First-principles data

monoclinic Ag4 Bi3 Li2 Rb6 Sb1 (space group Cm, no. 8) was studied in r²SCAN (remark: doubtful: the cell and its end members may not have kept one structure), where its mixing energy relative to Rb3LiAg2Bi2 and Rb3LiAg2Sb2 in the Pm structure equals -0.262 meV/atom.